| compound | symmetry | case | theory | remark | result |
|---|---|---|---|---|---|
| La8Sb3As2S3 | C2/m | - | DFT (r2SCAN) | - | density of states within about 0.4 eV of the Fermi energy 0.373 states/eV per atom; G_VRH 38.65 GPa; Hill-averaged Young's modulus 97.02 GPa; enthalpy of mixing ΔH_mix from the R-3m end members La8As5S3 and La8Sb5S3 30.80 meV atom⁻¹; polycrystalline Poisson's ratio ν (Hill average) 0.255; polycrystalline P-wave velocity 4.471 km s⁻¹ |
| Mg4In3 | P63/m | Si substituting for In, 5.56% Si | TM | - | density of states within about 0.4 eV of the Fermi energy 0.420 states/eV per atom |
| zirconium gold nitride Zr4AuN3 | P6_3/mmc | neutral N-site vacancy (site 2 of 2), supercell size: 48 atoms | DFT (r2SCAN) | - | density of states within about 0.4 eV of the Fermi energy 0.428 states/eV per atom |
| Sc-W-Ru compound Sc4WRu5 | P4/mmm | neutral W on the Ru site (site 1 of 3), supercell size: 40 atoms | DFT-PBEsol | - | density of states within about 0.4 eV of the Fermi energy 0.690 states/eV per atom |
| PtAu2Zn | I-4m2 | neutral Pt-on-Au antisite (site 2 of 2), 32-atom cell | WC | - | density of states within about 0.4 eV of the Fermi energy 0.286 states/eV per atom |
| Mg4Rh2Ag3 | P-3m1 | - | optB88-vdW | - | density of states within about 0.4 eV of the Fermi energy 0.311 states/eV per atom |
| Hf6HgBiPb | P-6 | - | DFT (r2SCAN) | - | density of states within about 0.4 eV of the Fermi energy 0.571 states/eV per atom |
| Pt-Au compound Pt3Au | R-3m | - | DFT (r2SCAN) | - | density of states within about 0.4 eV of the Fermi energy 1.111 states/eV per atom |
| In3SbSe2 | I4/mmm | neutral Se-on-Sb antisite, 30-atom cell | DFT (LDA) | - | density of states within about 0.4 eV of the Fermi energy 0.329 states/eV per atom |
| Ta3AlC2 | P63/mmc | Si substituting for C, 1 in 16 | DFT-PBEsol | - | density of states within about 0.4 eV of the Fermi energy 0.225 states/eV per atom |
| IrPt3Ge4 | Pm | - | DFT (r2SCAN) | - | density of states within about 0.4 eV of the Fermi energy 0.254 states/eV per atom |
| URu2Si2 | C2/m | Zr substituting for U, 1 in 6 | DFT (r2SCAN) | - | density of states within about 0.4 eV of the Fermi energy 0.583 states/eV per atom; spin polarisation in the vicinity of the Fermi level 5.08 %; M_tot per cell 2.024 Bohr magnetons; largest local magnetic moment (spin contribution) 2.184 Bohr magnetons |
| tantalum tungsten molybdenum phosphide TaWMoP3 | P-6m2 | - | DFT-PBEsol | - | density of states within about 0.4 eV of the Fermi energy 0.416 states/eV per atom |
| titanium ruthenium silicide TiRu6Si5 | Cmmm | - | DFT-PBEsol | - | density of states within about 0.4 eV of the Fermi energy 0.206 states/eV per atom; G_VRH 115.8 GPa; Hill-averaged Young's modulus 304.2 GPa; polycrystalline Poisson's ratio ν (Hill average) 0.314; polycrystalline P-wave velocity 6.978 km s⁻¹; transverse elastic wave velocity in the polycrystal 3.637 km s⁻¹ |
| NbZr3C2N2 | R-3m | - | r2SCAN-L | - | density of states within about 0.4 eV of the Fermi energy 0.318 states/eV per atom |
| Ta2CN | P-6m2 | neutral Ta-site vacancy, supercell size: 36 atoms | TASK | - | density of states within about 0.4 eV of the Fermi energy 0.453 states/eV per atom |
| ytterbium arsenide Yb4As3 | I-43d | - | MS2 | - | density of states within about 0.4 eV of the Fermi energy 0.619 states/eV per atom |
| barium zirconium oxide Ba2Zr6O13 | C2/m | neutral O-site vacancy (site 1 of 7), supercell size: 42 atoms | DFT-PBEsol | - | density of states within about 0.4 eV of the Fermi energy 0.150 states/eV per atom |
| La2Pt8P | Cm | neutral La vacancy, 33-atom cell | DFT (r2SCAN) | - | density of states within about 0.4 eV of the Fermi energy 0.437 states/eV per atom |
| Pt2Sn4Ta2PSe15 | Pm | middle one of the dopant pairs | HISS | - | density of states within about 0.4 eV of the Fermi energy 0.191 states/eV per atom |
| Sr-Ir-Pt-Ga compound Sr2Ir3PtGa4 | P-4m2 | neutral Pt self-interstitial, supercell size: 30 atoms | DFT (r2SCAN) | - | density of states within about 0.4 eV of the Fermi energy 0.352 states/eV per atom |
| Ti2SiMoC4 | P3m1 | Sb dopant on a Si site (site 1 of 2), sublattice concentration 1/6 | DFT-PBEsol | - | density of states within about 0.4 eV of the Fermi energy 0.399 states/eV per atom |
| W-Ni-Pt compound W2Ni5Pt | P-4m2 | two widely spaced dopants | r2SCAN-L | doubtful: the average over energy may be far from the value at the Fermi level itself, and can even change the other way | density of states within about 0.4 eV of the Fermi energy 0.403 states/eV per atom |
| HfZr2Pd4As4 | P1 | neutral As vacancy (site 2 of 4), 33-atom cell | DFT-PBEsol | - | density of states within about 0.4 eV of the Fermi energy 0.369 states/eV per atom |
| alpha′-FeCo | - | Si dopant on a Fe site, sublattice concentration 1/16 | DFT-PBEsol | - | density of states within about 0.4 eV of the Fermi energy 0.880 states/eV per atom; spin polarisation in the vicinity of the Fermi level -61.27 %; M_tot per cell 67.21 Bohr magnetons; largest local magnetic moment (spin contribution) 2.733 Bohr magnetons |
| titanium iridium germanide Ti3Ir2Ge3 | P-62m | Al dopant on a Ge site, sublattice concentration 1/9 | HSE12s | - | density of states within about 0.4 eV of the Fermi energy 0.459 states/eV per atom |
| perovskite NiLiH3 | - | - | WC | - | density of states within about 0.4 eV of the Fermi energy 0.156 states/eV per atom |
| V-Al compound V15Al | Pm-3m | neutral vanadium-site vacancy (site 3 of 4), supercell size: 32 atoms | DFT (LDA) | - | density of states within about 0.4 eV of the Fermi energy 1.412 states/eV per atom |
| Ba-Pt-Ag-Sn compound Ba2Pt3AgSn4 | P-4m2 | Zn dopant on a Sn site (site 1 of 3), sublattice concentration 1/16 | DFT (r2SCAN) | - | density of states within about 0.4 eV of the Fermi energy 0.492 states/eV per atom |
| barium calcium platinum boride Ba2CaPt7B2 | C2/m | neutral Ca on the Pt site (13-fold site), supercell size: 36 atoms | DFT-PBEsol | - | density of states within about 0.4 eV of the Fermi energy 0.300 states/eV per atom |
| trigonal BaSi2 | P-3m1 | - | DFT-PBEsol | - | density of states within about 0.4 eV of the Fermi energy 0.382 states/eV per atom |
| SbAs2Se6 | C2/c | Te substituting for As, 1 in 8 | DFT (LDA) | - | density of states within about 0.4 eV of the Fermi energy 0.282 states/eV per atom |